DFT results

Cs$_{2}$MgO$_{2}$ (space group No. 72) by the study of doping limits (r²SCAN, against HSE06's band edges) → E$_{F}$ − E$_{V}$ at the p-type doping limit 0.03 eV
KTi2NbN4 (space group P2_1/m) by DFT (r2SCAN) → bulk modulus B 184 GPa
Hf$_{3}$Ni$_{4}$Si$_{4}$ (space group No. 71) by DFT (r2SCAN) → average formation energy E$_{f}$ for a vacancy set 2.05 eV
NaCaPd$_{8}$Al$_{2}$ (001) (space group No. 129) by DFT (r2SCAN) → surface energy per unit area 1.1 J/m2
Co3Pt (space group P21/m) by DFT (r2SCAN) → signed distance to the hull of all other phases (positive above) 97 meV/atom, N(E$_{F}$) 0.81 per eV per atom
Mg3In2AlP3Se3 (space group Pmn21) by r²SCAN+rVV10 → formation energy per atom -0.9 eV per atom
ThPt$_{3}$ (space group No. 194) by DFT (r2SCAN) → formation energy per atom -1.1 eV per atom
SrLu$_{2}$Se$_{4}$ (space group No. 62) by DD-r²SCANH with spin-orbit coupling → computed bandgap 2.5 eV